First-principles data

monoclinic Si$_2$CGe [#12] by LDA => density of states within about 0.2 eV of the Fermi level 0.115 states/eV per atom
triclinic Si$_4$As$_3$NO$_2$ [#1] by HSE06 => calculated band gap 2.1 eV
LaSn, (001) film, about 13 Å thick, with Ba for the outermost La by HSEsol => work function 2.6 eV
tetragonal ordered In$_{0.75}$Al$_{0.125}$Ga$_{0.125}$As$_{0.75}$P$_{0.25}$ [#139] by MS1 (remark: doubtful: it includes the strain energy of another functional's geometry) => energy of mixing from In3GaAs3P and In3AlAs3P in the P4/mmm structure 0.962 meV/atom
rhombohedral TlCdN$_3$O$_6$ [#146], selenium-on-oxygen substitution (SeO) (site 1 of 2), 8.33% Se by HSE06 => lattice constant c 9.474 Å, mean distance from the doped site to its nearest neighbour 1.844 Å, change in volume per atom 9.187 %
(001) monoclinic AuAsTe surface [#12], 13.1 Å film by LDA => work function 4.4 eV
orthorhombic WMnAl$_2$O$_8$ [#65] by PBEsol+SOC => largest spin moment on one atom 2.645 μB, largest orbital moment on one atom, in size 0.017 μB
orthorhombic PtCo$_5$Mn$_6$ [#71], neutral cobalt monovacancy (VCo) (site 2 of 3), 24-atom cell, from the pure elements by HSE06 (remark: doubtful: it includes the strain energy of another functional's geometry) => formation energy 1.0 eV